DFT results

- Rh self-diffusion along the coincidence interface of Rh(111) with Si-terminated 3C-SiC(111), matched at 4:3 surface cells, rotated by 30°, SiC strained by 0.7% and 0.7%: RPBE (remark: the same calculation in r2SCAN missed its lab check; an idealized interface; may depend on the cell's width) Rh vacancy formation energy 1.35 eV
- Rh self-diffusion along the coherent interface of Rh(111) with Ru(0001), coincidence lattice with 1:1 surface cells, θ = 0°, ε(Ru) = -0.6%, -0.6%: RPBE (remark: the same calculation in r2SCAN missed its lab check; an idealized interface) Rh vacancy formation energy 1.68 eV, SIA formation energy of Rh 5.83 eV
- self-diffusion in bulk Rh: PBEsol (remark: the same calculation in r2SCAN missed its lab check) Rh vacancy formation energy 2.05 eV, SIA formation energy of Rh 7.09 eV
- Rh self-diffusion along the coincidence interface of Rh(111) with Ti-terminated TiN(111), 16:13 coincidence cell, rotation angle 13.9°, TiN strained by -0.4% and -0.4%: RPBE (remark: the same calculation in r2SCAN missed its lab check; an idealized interface) Rh vacancy formation energy 1.31 eV, SIA formation energy of Rh 4.26 eV